* Bi₃InS₆ [R3m]: r2SCAN+rVV10 (remark: without LO-TO splitting) highest phonon wavenumber at q = 0 (without LO–TO splitting) 277 cm^-1
* TlFeI3 [Pnma]: r2SCAN+U+rVV10 (remark: without LO-TO splitting) highest phonon wavenumber at q = 0 (without LO–TO splitting) 188 cm^-1